At the r2SCAN+D3(BJ) level, C4H3N3 in Pc (+3% uniaxial strain along [001]) shows a calculated band gap of 4.5 eV.
According to optB88-vdW, S2Se4Ta2Zr in P3m1, no. 156 has a calculated band gap of 0.0 eV.